ZrS2I2, As substituting for S (As_S) (site 2 of 2) in a sheet, 1/12 substitution
functional: r2SCAN
calculated largest energy gap near the Fermi level: 0.661 eV
calculated electronic gap between occupied and empty levels: 0.661 eV

Cd4HgZnSe6 in P3m1, neutral antisite Cd on the Hg sublattice (Cd_Hg), 48-site supercell
functional: HSE06
calculated largest energy gap near the Fermi level: 1.190 eV
calculated electronic gap between occupied and empty levels: 1.190 eV

ordered Mg0.25Cd0.5Zn0.25S in R3m, neutral S vacancy defect (Vac_S) (next to 3 Mg and 1 Zn), 32-site supercell
functional: SCAN
calculated largest energy gap near the Fermi level: 1.660 eV
calculated electronic gap between occupied and empty levels: 1.660 eV

Zn3Sn2O7 in Cmc21, Cd substituting for Zn (site 2 of 2), 1 in 12
functional: r²SCAN+rVV10+SOC
calculated largest energy gap near the Fermi level: 1.780 eV
calculated electronic gap between occupied and empty levels: 1.780 eV

Ca2LaRuO6 in Pc, S substituting for O (S_O) (site 4 of 6), 1/24 substitution
functional: r2SCAN
remark: not the ground state
calculated largest energy gap near the Fermi level: 1.034 eV
calculated electronic gap between occupied and empty levels: 1.034 eV

ScGeSbTe4 in Cm, Sn substituting for Ge (site 1 of 2), 25% Sn
functional: r2SCAN
remark: doubtful: the cells may differ in a second way, such as a distortion that only some of them made, so their differences needn't come from the stated change
calculated largest energy gap near the Fermi level: 0.389 eV
calculated electronic gap between occupied and empty levels: 0.389 eV

LiLuPdGe in F-43m
functional: PBEsol
calculated largest energy gap near the Fermi level: 0.468 eV
calculated electronic gap between occupied and empty levels: 0.468 eV

Cs2Li2ZrSe4 in C222, S substituting for Se (S_Se), 1/16 substitution
functional: vdW-DF2
calculated largest energy gap near the Fermi level: 2.551 eV
calculated electronic gap between occupied and empty levels: 2.551 eV